Calculated properties

crystal	method	remark	refractive index at 1550 nm
glassy Te41Ge29Sb23Se7	r²SCAN with HSE06's shift	a learned potential made the glass	5.009
glassy Te50As22S22Se6	r²SCAN with HSE06's shift	a learned potential made the glass	3.952
glassy As44Se31Ge25	r²SCAN with HSE06's shift	a learned potential made the glass	3.473
glassy S58Ge42	r²SCAN with HSE06's shift	a learned potential made the glass	2.508
amorphous Ge41As28Se16Te15	r²SCAN with HSE06's shift	a learned potential made the glass	4.305
glassy Se48Ge38Ga14	r²SCAN with HSE06's shift	a learned potential made the glass	3.382
glassy Se57As43	r²SCAN with HSE06's shift	a learned potential made the glass	2.896
glassy Sb47Se33Ge20	r²SCAN with HSE06's shift	a learned potential made the glass	4.776